DFT results

| compound | symmetry | system | functional | remark | result |
|---|---|---|---|---|---|
| WFe2Ni intermetallic | I-4m2, #119 | (100) surface plane, d_slab = 7.2 Å | PBEsol+DMFT | - | largest lasting moment of a d shell in the paramagnet 2.410 μB; largest instantaneous moment of a d shell 2.682 μB |
| B2 CoFe | Pm-3m | Al substituting for Co, 1 in 16 | PBEsol+DMFT | - | largest lasting moment of a d shell in the paramagnet 2.299 μB; largest instantaneous moment of a d shell 2.608 μB |
| MgTiCuIn | - | (110) film, about 11 Å thick, with Al for the outermost In | PBEsol+DMFT | - | largest lasting moment of a d shell in the paramagnet 0.670 μB; largest instantaneous moment of a d shell 1.808 μB; mass enhancement of the quasiparticles 1.448 |
| magnesium indium chromium sulfide Mg2InCr3S8 | R-3m, #166 | Ag_Mg center, 1 of 4 replaced | PBEsol+DMFT | not the ground state | largest lasting moment of a d shell in the paramagnet 3.136 μB; largest instantaneous moment of a d shell 3.341 μB |
| strontium vanadium nickel arsenide SrVNiAs2 | I-4m2, #119 | neutral v_V center, 25-atom host supercell | PBEsol+DMFT | - | largest lasting moment of a d shell in the paramagnet 0.508 μB; largest instantaneous moment of a d shell 1.993 μB |
| gold rhodium oxide AuRhO2 | P63/mmc, #194 | - | PBEsol+DMFT | - | largest lasting moment of a d shell in the paramagnet 0.000 μB; largest instantaneous moment of a d shell 1.009 μB |
| Ti2CuAl3 intermetallic | P63/mmc, #194 | neutral V_Al center, 36-atom host supercell | PBEsol+DMFT | - | largest lasting moment of a d shell in the paramagnet 0.491 μB; largest instantaneous moment of a d shell 1.710 μB |
| cobalt platinum palladium silicide Co2PtPdSi2 | P4mm, #99 | Fe_Co center, Fe doping level: 12.5% | PBEsol+DMFT | - | largest lasting moment of a d shell in the paramagnet 1.898 μB; largest instantaneous moment of a d shell 2.305 μB |
| strontium palladium phosphide SrPd3P | C2/m, #12 | neutral V_Pd center (12-fold site), 30-atom host supercell | PBEsol+DMFT | - | largest lasting moment of a d shell in the paramagnet 0.029 μB; largest instantaneous moment of a d shell 0.633 μB |
| K2NiF4-type distrontium ruthenate | - | - | PBEsol+DMFT | - | largest lasting moment of a d shell in the paramagnet 0.852 μB; largest instantaneous moment of a d shell 1.736 μB |
| ruthenium iridium oxide RuIrO4 | Cmmm, #65 | N_O center (next to 2 Ir and 1 Ru), 1 of 16 replaced | PBEsol+DMFT | - | largest lasting moment of a d shell in the paramagnet 0.385 μB; largest instantaneous moment of a d shell 1.522 μB |
| CaNiAsN | P4/nmm, #129 | - | PBEsol+DMFT | - | largest lasting moment of a d shell in the paramagnet 0.026 μB; largest instantaneous moment of a d shell 0.797 μB; mass enhancement of the quasiparticles 1.055 |
| Mn3Co5Ni2 intermetallic | P4/mmm, #123 | Ir_Co center (site 3 of 3), Ir doping level: 20% | PBEsol+DMFT | not the ground state | largest lasting moment of a d shell in the paramagnet 2.970 μB; largest instantaneous moment of a d shell 3.279 μB |
| ScZrRu2 intermetallic | Fm-3m, #225 | (110) surface plane, d_slab = 4.5 Å | PBEsol+DMFT | - | largest lasting moment of a d shell in the paramagnet 0.141 μB; largest instantaneous moment of a d shell 1.483 μB; mass enhancement of the quasiparticles 1.136 |
| FeIr2Zn intermetallic | P4/mmm, #123 | - | PBEsol+DMFT | - | largest lasting moment of a d shell in the paramagnet 1.344 μB; largest instantaneous moment of a d shell 2.171 μB |
| Ba2PtNi intermetallic | R3m, #160 | neutral V_Ni center, 28-atom host supercell | PBEsol+DMFT | - | largest lasting moment of a d shell in the paramagnet 0.169 μB; largest instantaneous moment of a d shell 0.952 μB |